Calculations on 3C-SiC (F-43m) with Ti on 3.12% of the C sites (1.5×10²¹ cm⁻³) (periodic array of neutral dopants, at the undoped r2SCAN lattice, site symmetry 3m, no spin-orbit coupling) with HSE06 on r2SCAN geometries (remark: not checked against measurements) yield a mean E − E_VBM of the Ti d level in the CB of 4.15 eV, an energy above the valence band edge of the bottom of the conduction-band Ti d level of 4.00 eV, an upper limit of the conduction-band Ti d level above the valence band maximum (VBM) of 4.29 eV, a fractional occupation of the Ti d level in the conduction band of 0.0 % and a Ti-projected weight of the Ti d resonance in the conduction band of 44 %.